Task: estimate the r²SCAN+rVV10 result for a Cl atom (bonded to 3 Mo of the surface; one of 3 alike) of reacted SiMeCl3 (split into CH3Si (on Mo) and 3 × Cl (on Mo)) on Mo(110) (clean surface) (coverage 0.89 per nm²) (remark: other products may be lower).
Answer: shortest adsorbate–surface Cl–Mo distance 2.54 Å, longest Cl–Mo bond length to the surface 2.55 Å and perpendicular height above the outermost heavy atom of the adsorbate-free substrate 1.9 Å